Calculated properties

gaseous TiH4, name: titanium tetrahydride by r2SCAN-D4//ωB97X-D3(BJ) (remark: not checked against measurements) => vertical IP 11.02 eV, adiabatic ionization energy (rearranged cation) 7.54 eV, E(neutral) − E(anion) with both at the neutral equilibrium geometry 1.17 eV, EA_adiab 1.55 eV, first VDE of the corresponding monoanion 1.69 eV
β-Si3N4, oxygen–magnesium complex (O_{N}–Mg_{Si}), charge +1, spin 1, on the N site with 3 Si at a mean 1.74 Å, about C1 symmetry, nucleus: Si with 4 N at 1.71 to 1.74 Å, 4.12 Å from the atom with the most spin by PBEsol on HSE06 geometries => local spin population from Voronoi analysis 0.001 electrons